Formula; Space group; experiment; Functional; Result
strontium copper oxide SrCu2O3; No. 65; -; r2SCAN+rVV10; theoretical E_gap 1.0 eV
potassium vanadium oxide KV2O4; No. 11; -; PBE; enthalpy of formation -2.3 eV atom⁻¹
uranium osmium iridium boride U2Os4Ir2B; No. 139; -; r²SCAN; "DOS asymmetry about the Fermi level (excess of states just below over just above) -15 %; DOS on the side of EF with fewer states 0.63 per eV per atom"
CsCl-type HfIr; -; HfIr (phase not stated): formation enthalpy = -196.1 kJ/mol (crystal structure not reported); r²SCAN; enthalpy of formation -0.9 eV atom⁻¹
AgMn2FeSe4; I-4; -; HSE06; theoretical E_gap 1.5 eV
sodium cerium arsenide Na2CeAs2; No. 164; -; HSE06; theoretical Eg^dir 1.58 eV
intermetallic CoIr; No. 123; -; PBEsol; enthalpy of formation 0.0 eV atom⁻¹
intermetallic LaNiBi; No. 216; -; r²SCAN; enthalpy of formation -0.8 eV atom⁻¹
hafnium iron cobalt silicide Hf2FeCo3Si4; No. 115; -; r²SCAN; compression modulus 205 GPa
barium lead bismuth oxide Ba3Pb2Bi2O12; No. 123; -; r²SCAN; volume 16 A^3/atom
copper magnesium nickel oxide CuMg4Ni2O8; No. 2; -; r2SCAN+U; theoretical Eg^dir 0.37 eV
lithium iron oxide Li2FeO4; No. 148; -; r2SCAN+U; theoretical Eg^dir 1.88 eV
lead indium iodide PbIn6I10; No. 163; -; HSE06; theoretical E_gap 1.4 eV
Au2SnBr2F4; No. 69; -; r2SCAN+rVV10; "calculated density 6.85 g/cm³; formation energy ΔEcp relative to the most competing phases 44 meV per atom; cohesive energy (E_coh) 3.44 eV atom⁻¹"
ordered CuAs0.5P1.5; No. 2; -; HSE06; theoretical Eg^dir 1.34 eV
rubidium barium niobium oxide RbBa2Nb3O10; No. 38; -; HSE06; theoretical E_gap 2.0 eV